compound  space group  case  method  result
wurtzite GaN  P63mc  As replacing N neighboring Mn replacing Ga, charge +1, spin 3/2, about Cs symmetry, nucleus: As with 1 Mn at 2.28 Å and 3 Ga at 2.30 to 2.31 Å, part of the defect, 2.28 Å from the atom with the most spin  HSE06 hybrid DFT  ⁷⁵As nuclear quadrupole coupling constant 152 MHz; EFG asymmetry (V_xx − V_yy)/V_zz 0.12; Voronoi spin population of the atom -0.198 electrons; integrated s spin density inside the atomic PAW sphere -0.008 electrons; net p-electron spin within the atom's projector augmented-wave sphere -0.133 electrons; d contribution to the site's PAW-sphere spin magnetisation 0.006 electrons
cubic Cu  Fm-3m  random distribution of Ti on the Cu sublattice, 2.9 defects per 100 lattice sites  DFT (PBEsol)  rms displacement u_rms of atoms from their lattice sites 0.04 angstrom; largest principal strain against the perfect crystal at equal volume, in any cell, uncertain by up to 2 points 1.1 %